{"compound": "monoclinic HfO2", "space_group": "P21/c, no. 14", "system": "defect pair of an Y atom occupying a Hf lattice site and a F atom occupying an O lattice site, charge -1, spin 1/2, on the O site with 3 Hf at a mean 2.08 Å, about C1 symmetry, nucleus: Hf with 7 O at 2.04 to 2.24 Å, 3.53 Å from the atom with the most spin", "method": "DD-PBE0 on HSE06 geometries", "remark": "hardly checked against measurements for such a metal; the orbital term is left out, and may be large; the isotropic part lacks core polarization", "isotropic hyperfine coupling constant of ¹⁷⁷Hf [MHz]": 12.4, "¹⁷⁷Hf dipolar HFC A_dip (A∥ = A_iso + 2A_dip) [MHz]": -0.35}
{"compound": "HfZrO4", "space_group": "Pc", "system": "W on Hf's site, polar orthorhombic phase, Hf and Zr in alternate (001) planes, charge 0, spin 1, about C1 symmetry, nucleus: Hf with 7 O at 2.03 to 2.26 Å, 3.5 Å from the atom with the most spin", "method": "r2SCAN on HSE06 geometries", "remark": "hardly checked against measurements for such a metal; the isotropic part lacks core polarization", "isotropic hyperfine coupling constant of ¹⁷⁷Hf [MHz]": 6.83, "¹⁷⁷Hf dipolar HFC A_dip (A∥ = A_iso + 2A_dip) [MHz]": 0.30}